Simulation summary

compound, system, theory, Wiberg bond order from Zr to the ligand's carbonyl O, minimum Zr–OH Wiberg bond order, WBI_max(Zr–OH), Zr–OH2 Wiberg bond index
aqueous [Zr(CH4N2O)(OH)4(H2O)], "distorted octahedral, singlet, ligand bound by 1 carbonyl O; ligand, in any protonation state: urea", ωB97M-V/SMD//B3LYP-D4 with no outer waters, 0.33, 0.74, 0.79, 0.26